(110) SrTiO3/CaTiO3 perovskite SL, P-1 phase, stress-free 2/2 cation-layer sequence, a ≤ b along the pseudocubic axes / GGA-PBEsol (remark: the same calculation in PBEsol on the r2SCAN+rVV10 structure missed its lab check) / ion-clamped dielectric constant in the a direction 6.26 / bb component of the electronic dielectric tensor 6.26 / optical permittivity ε∞ along c 6.15
loss of one H atom from adsorbed CH2CC to the Co/Si-terminated CoSi2(110) surface, leaving CHCC* and H* / harmonic transition-state theory on r2SCAN+rVV10//rev-vdW-DF2 (remark: the same calculation in rev-vdW-DF2 missed its lab check on barriers) / log₁₀ of the forward rate constant kf (s⁻¹) at 200 °C 7.5 / log₁₀ of the forward rate constant kf (s⁻¹) at 300 °C 8.5 / log₁₀ of the forward rate constant kf (s⁻¹) at 400 °C 9.2 / log10 of the site-normalized backward rate constant in s⁻¹ at unit coverages, 300 °C 6.4
Si dangling bond (backed by two O and one Si) with B in place of the Si near the interface of SiO2 on Si(111), at a depth of 1.4 Å in amorphous SiO2 from interface 1 / r²SCAN (remark: one site in one model; one charge is only metastable; includes a wider rearrangement of the stack; its depth differs with its charge; the same calculation in HSE06 missed its lab check) / (+2/0) charge transition level above the Si VBM -1.04 eV
BN (P63/mmc), layered hexagonal structure, in shear on (0001) along [1-100], other stresses relaxed / rev-vdW-DF2 / Cauchy shear stress τ under 9.2% shear deformation 0.32 GPa / Cauchy shear stress τ under 9.6% shear deformation 0.31 GPa / Cauchy shear stress τ under 10.5% shear deformation 0.27 GPa